crystal, space group, system, expt., method, remark, result
Pb2GeSe3, P-3m1, -, -, DFT-PBE, -, shear modulus (VRH average) 32.31 GPa; E_VRH 79.79 GPa; C11 89.47 GPa; C12 22.49 GPa; C13 36.59 GPa; C33 80.71 GPa
MnSe, P63/mmc, on the lattice of MnTe, -, DFT-PBEsol, -, magnetic moment per atom 2.30 μB/atom
HfTiN, Cmmm, +3% biaxial strain in the (001) plane, -, PET-MAD-S 1.6 (machine-learned potential), -, E_strain 29.31 meV atom⁻¹; mean in-plane stress σ∥ (positive = tensile) 10.78 GPa
Li2CaSiO4, I-42m, at 2.5 GPa, -, DFT-PBE, -, electron effective mass 0.50 m0
Nb8C3N5, Pmmm, +1.5% biaxial strain in the (001) plane, -, PET-MAD-S 1.6 (machine-learned potential), -, E_strain 6.186 meV atom⁻¹; mean in-plane stress σ∥ (positive = tensile) 5.728 GPa
CoSi2, Cmce, -, CoSi2 (Fm-3m): formation enthalpy = -24.6 kcal/mol (298 K), DFT-PBEsol, -, E_form -0.54 eV atom⁻¹
Mg5Zn2O7, R-3m, -0.75% uniaxial strain along [11-20], -, DFT-PBEsol, -, volume 9.4 A^3/atom
CuCo7, P4/mmm, -, -, EAM (force field), -, volume 11.2 A^3/atom
HfNbCN, P-6m2, -, -, DFT-r2SCAN, doubtful: it includes the strain energy of another functional's geometry, E_form -1.10 eV atom⁻¹
SnGePb14, P-4m2, -, -, DFT-PBE, -, mass density 7.607 g/cm3; average nearest-neighbor distance 2.964 Å; cell length a 9.857 Å; lattice parameter c 6.947 Å; mean Pb-site bond distance (CN = 4) 3.031 Å
ZrTa2TiSi4, Pmm2, +1.5% uniaxial strain along [010], -, DFT-PBEsol, -, density of states within about 0.2 eV of the Fermi energy 0.557 states/eV per atom
Sn2Sb2O5, P-3m1, -, -, rev-vdW-DF2, -, density of states within about 0.2 eV of the Fermi energy 0.122 states/eV per atom
HfZrCrN3, Imm2, -, -, SevenNet-l3i5 (machine-learned potential), -, shear modulus (VRH average) 96.49 GPa; E_VRH 252.3 GPa; Hill-averaged Poisson ratio 0.307; polycrystalline longitudinal sound velocity 6.173 km s⁻¹; transverse sound velocity vt of the polycrystalline aggregate 3.255 km s⁻¹; elastic-constant Debye temperature TD 486.4 K
Cs2AgYCl6, Fm-3m, -, -, vdW-DF2, -, theoretical min. direct gap 4.154 eV
TaW2MoS8, P-6m2, -, -, PBE+D3(BJ), -, density of states within about 0.4 eV of the Fermi energy 0.174 states/eV per atom
Sr2AgTlO4, P4/mmm, -, -, DFT-PBE, -, mass density 5.855 g/cm3; average nearest-neighbor distance 2.250 Å; cell length a 4.213 Å; lattice parameter c 8.813 Å; mean Tl-site bond distance (CN = 6) 2.195 Å
Pb2Si4C3Ge3, P3m1, at 0.5 GPa, -, rev-vdW-DF2, -, density of states within about 0.4 eV of the Fermi energy 0.218 states/eV per atom
Sr2BiTaO6, I4/m, -, -, MACE-MPA-0 (machine-learned potential), -, volume 15.3 A^3/atom
perovskite CsCaF3, -, +3% biaxial strain in the (001) plane, -, GW (G0W0@PBE), -, theoretical band gap 9.88 eV
In2NP, Pmn21, -, -, DFT (LDA), -, theoretical band gap 0.00 eV
LaTi2AlO6, Pmn21, -, -, MACE-MPA-0 (machine-learned potential), -, frequency of the lowest Γ-point optical mode (negative values denote imaginary frequencies) -152.6 cm-1
ScSr2VO6, P4/mmm, -, -, DFT-r2SCAN, -, density of states within about 0.2 eV of the Fermi energy 0.114 states/eV per atom
GaAlN2, P3m1, -1.5% uniaxial strain along [0001], -, DFT-PBE, -, cell length a 3.183 Å; lattice parameter c 5.069 Å; mass density 4.658 g/cm3; average nearest-neighbor distance 1.915 Å; shortest N–neighbor distance in the first coordination shell 1.897 Å; largest N–ligand distance in the first coordination shell 1.971 Å
HfZrGe2O8, I-4, -, -, DFT-PBE, -, electron effective mass 0.85 m0